First-principles data

| crystal | space group | system | theory | smallest-magnitude principal value of the ¹⁷O hyperfine tensor [MHz] | ¹⁷O HFC principal value A$_{ii}$ (second largest in magnitude) [MHz] | principal component of A(¹⁷O) with the largest absolute value [MHz] | core correction A$_{1c}$ to the ¹⁷O Fermi-contact hyperfine coupling [MHz] |
|---|---|---|---|---|---|---|---|
| wurtzite ZnO | P63mc | Rh on Zn's site, charge 0, spin 3/2, about C3v symmetry, nucleus: O with 3 Zn at 1.96 Å and 1 Rh at 2.12 Å, 2.12 Å from the atom with the most spin, mean of 3 alike | HSE06 | -15.2 | -16.2 | -29.5 | 6.13 |